Simulation summary

MACE-MPA-0 (machine-learned potential) run on Ta2SrPb3S9 (#164) finished: atomic volume = 28 Å3/atom